Simulation summary

rev-vdW-DF2//r²SCAN+rVV10 predicts that an inhibitor layer of (dimethylamino)dimethyl(octyl)silane (bound by SiMe2(nOct)(NMe2) + H* → SiC10H23* + C2H7N) on amorphous SiO2 surface with an OH density of 4.1 nm⁻² (slab cell with a surface area of 1.45 nm²) (remark: r2SCAN+rVV10 missed its lab check on layers' densities and losses; one patch of a glass that a learned potential made; the slab has a lower form) has a saturation coverage (until sites run out or further molecules gain over 0.6 eV less than the first) of 2.8 molecules per nm².